Q: What does evGW0@r2SCAN give for ordered Rb2Sr2As0.5P0.5Bi in I4mm?
A: The computed direct band gap is 1.735 eV.

Q: What does LDA give for NaRbSe in P4/nmm?
A: The ΔEf is -1.14 eV atom⁻¹.

Q: What does HISS+SOC give for CdAgCu in I4mm?
A: The cell volume per atom is 16.6 Å³ per atom.

Task: estimate the r²SCAN result for N4Sc3Zr in Cmmm (at the lattice parameters of Sc3TiN4).
Answer: λe-ph 0.260 and electronic mean free path at room temperature 20.16 nm

Task: estimate the PBEsol result for SSc2 in P-3m1.
Answer: phonon-induced electrical resistivity parallel to the basal plane at room temperature 47.40 micro-ohm cm, c-axis electron-phonon resistivity at room temperature 42.70 micro-ohm cm, λe-ph 0.235 and electronic mean free path at room temperature 4.620 nm

Q: What does PBEsol give for CN4TaV4 in P3m1?
A: The N(E) within ~0.2 eV of EF is 0.424 states/eV per atom, the arithmetic mean of the Voigt and Reuss shear moduli is 236.8 GPa, the Young's modulus E in the Hill approximation is 577.2 GPa, the elastic constant C11 is 612.7 GPa, the elastic constant C12 is 209.3 GPa and the elastic constant C13 is 140.6 GPa.

Q: What does PET-MAD-S 1.6 (machine-learned potential) give for Ba2F5 in Ibam (remark: without LO-TO splitting)?
A: The highest Γ-point phonon frequency is 293 cm⁻¹.

Q: What does r²SCAN give for CsNaGe2H6 in Pm (remark: doubtful: two programs disagree under PBEsol)?
A: The lowest zone-centre optic mode frequency (negative when imaginary) is -72.95 cm⁻¹.